Calculated properties

Mg4Pt2Ga3, (100) film, about 14 Å thick (on the ordered crystal's own axes), with Li for the outermost Mg
functional: SCAN+rVV10
WF: 3.15 eV

Zr3Mn3Ge2Si, (10-10) slab, film thickness ~11 Å, plane indexed on the ordered lattice, Ga replacing the outermost Ge atoms
functional: GGA-PBEsol
WF: 3.75 eV

Rh2B [Pnnm], (001) slab, slab thickness = 9.4 Å
functional: HSE06
WF: 4.99 eV

HfTiAuN [Cmcm], (001) slab, slab thickness = 6.4 Å
functional: r²SCAN
WF: 3.89 eV

Ca2AgIn [Pmma], (001) surface, 10.5 Å film
functional: GGA-PBEsol
WF: 3.40 eV

NaHg [Cmcm], (001) slab, slab thickness = 10.3 Å
functional: r²SCAN+D4
WF: 2.69 eV

MnCo2Al, (110) film, about 10 Å thick, with Zn for the outermost Al
functional: HSE06
remark: doubtful
WF: 4.69 eV

GdPdBi, (110) slab, roughly 12 Å in thickness, outermost Gd sites occupied by La
functional: HSE06
WF: 3.10 eV

NiAu4 [I4/m], (110) slab, slab thickness = 4.5 Å
functional: r²SCAN
WF: 5.28 eV

Fe5Ni [C2/m], (010) slab, slab thickness = 14.6 Å
functional: HSE03
remark: not the ground state; doubtful
WF: 3.66 eV

Ti2MoAu [P4/mmm], (110) surface, 6.8 Å film
functional: r²SCAN+SOC
WF: 4.37 eV

LaRhSb2, (100) film, about 13 Å thick (on the ordered crystal's own axes)
functional: N12
WF: 3.28 eV

Hf2TaS5Te [Cm], freestanding sheet, layer count 1
functional: MS-PBEl
remark: doubtful
WF: 4.76 eV

Pt5Pd3 [P4/mmm], (110) surface, 7.8 Å film
functional: r²SCAN+rVV10
WF: 5.50 eV

BaZnGa [P6_3/mmc], (11-20) slab, slab thickness = 4.4 Å
functional: GGA-PBEsol
WF: 2.88 eV

HfAuAg [P4/nmm], (100) slab, slab thickness = 10.3 Å
functional: rev-vdW-DF2
WF: 4.11 eV

Pd3Ni4 [R3m], (11-20) slab, slab thickness = 3.9 Å
functional: r²SCAN
WF: 4.51 eV

Mg2Pd3Zn [P4/mmm], (101) slab, slab thickness = 11.4 Å
functional: v2-sregTM
WF: 3.83 eV

Hf2Mo2C3 [C2/m], (001) surface, 15.6 Å film
functional: HSE12s
WF: 3.92 eV

TiV2Ir [Ama2], (110) slab, slab thickness = 3.9 Å
functional: vdW-DF-C09
WF: 3.32 eV

Mg5Ga4Al4 [I4/m], (110) slab, slab thickness = 7.7 Å
functional: GGA-PBEsol
WF: 3.82 eV

Ru4Ni3 [C2/m], (100) slab, slab thickness = 8.5 Å
functional: HSE06
WF: 4.62 eV

RhCu2 [P-3m1], (0001) surface, 18.8 Å film
functional: HSE12s
remark: doubtful
WF: 4.67 eV

B2 ScIr [Pm-3m], (110) surface, 13.5 Å film
functional: LDA
WF: 4.09 eV

LaTaSi3 [P6_3/mmc], (11-20) slab, slab thickness = 6.2 Å
functional: HSE06
WF: 4.56 eV

ordered ZrS1.5Se0.5, phosphorus incorporated on the sulfur sublattice (site 1 of 3) in a sheet, substitution level 1/18
functional: GGA-PBEsol
WF: 6.25 eV

Ti2Al3 [I4/mmm], (100) surface, 8.3 Å film
functional: r²SCAN
WF: 3.66 eV

VWSn [I4/mmm], (101) slab, slab thickness = 9.4 Å
functional: r²SCAN+SOC
WF: 3.94 eV

Pd2Ni [I4/mmm], (001) slab, slab thickness = 16.3 Å
functional: GGA-PBEsol
WF: 5.14 eV

ScTa4Fe5 [P4/mmm], (101) surface, 8.9 Å film
functional: rev-vdW-DF2
WF: 4.39 eV

Y5CuGa4 [P4/mmm], (101) slab, slab thickness = 6.8 Å
functional: HSE06
WF: 3.51 eV

V4W3Cr [P4/mmm], (110) slab, slab thickness = 10.7 Å
functional: r²SCAN+rVV10
WF: 4.96 eV